First-principles data

| formula | space group | system | method | remark | result |
|---|---|---|---|---|---|
| a-In–Ga–Zn–O with cation ratio In:Ga:Zn = 2:3:1 | - | O atom (bonded to 2 In and 1 Ga; 3.13 Å from the defect) at an O vacancy (charge 0; the missing O was bonded to 1 In and 2 Ga; nearest metals Ga at 1.6 Å, In at 1.7 Å, Ga at 2.8 Å, Ga at 3.2 Å and Ga at 3.6 Å) | HSE06 on r²SCAN geometries | such values missed their lab check; a learned potential made the glass; includes a lasting rearrangement of the glass | quadrupole coupling C_Q of ¹⁷O 5.78 MHz |
| amorphous In-Ga-Zn oxide (In:Ga:Zn = 1:4:1) | - | O atom (bonded to 1 In and 2 Ga; 3.27 Å from the defect) at an O vacancy (charge 0; the missing O was bonded to 1 In, 1 Ga and 2 Zn; nearest metals Zn at 1.7 Å, In at 1.7 Å, Zn at 1.8 Å, Ga at 2.4 Å and Ga at 3.6 Å) | LAK on r²SCAN geometries | such values missed their lab check; a learned potential made the glass | quadrupole coupling C_Q of ¹⁷O 4.73 MHz |
| the aqueous cleavage of the Ge-Ge bond of GeH(OH)2-GeH3 (a cluster model of germanium) by HF with H3O⁺ | - | 3 further explicit waters, etchant at 1 mol/L, its parts already together, associative path | LC-ωPBE-D3(BJ)/SMD//B3LYP-D4 | this method missed its lab check; in ωB97M-V/SMD it lies below a neighboring minimum, so is no barrier from that side | Gibbs energy of the first transition state relative to the separated reactants (Ge-F forms and 2 H transfers, 25 °C) 68.5 kJ/mol |
| 3C-SiC | F-43m | interstitial Cr, charge +1, 5 unpaired electrons | GGA-PBEsol | - | distance from Cr to C (the 4 nearest C) 1.97 Å; stretching force constant between Cr and C (the 4 nearest C) 12.8 eV/Å²; distance from Cr to Si (the 6 nearest Si) 2.32 Å; stretching force constant between Cr and Si (the 6 nearest Si) 7.7 eV/Å² |